First-principles data

formula & case & functional & remark & strain derivative of the migration barrier for biaxial strain in the (001) plane (tensile positive), minimum over orientations [meV/%] & highest slope of migration energy vs. tensile biaxial strain in the (001) plane among hop orientations [meV/%] & lowest (signed) strain coefficient of the migration energy among orientations, under uniaxial tension along [110] [meV/%] & max. dE_m/dε over orientations (uniaxial stress ∥ [110], tensile ε > 0) [meV/%] \\
\hline
cubic CaF$_2$ & B diffusing interstitially, path: the lowest for long-range travel, charge -1 & DFT-r2SCAN & a rival form or path lies close; the supercell may bias an open shell's anisotropy; not checked against measurements & -66 & 37 & -83 & 48 \\